First-principles data

At the HSE06 on r2SCAN geometries level, an O atom (bonded to 2 In and 1 Ga; 2.95 Å from the defect) at an O vacancy (charge +2; the missing O was bonded to 1 In, 2 Ga and 1 Zn; nearest metals In at 2.2 Å, Zn at 2.4 Å, Ga at 2.5 Å, Ga at 2.8 Å and In at 3.1 Å) in a-InGaZnO4 model prepared by cooling at 3 K/ps (remark: such values missed their lab check; a learned potential made the glass) shows a quadrupole coupling C_Q of ¹⁷O of 2.91 MHz.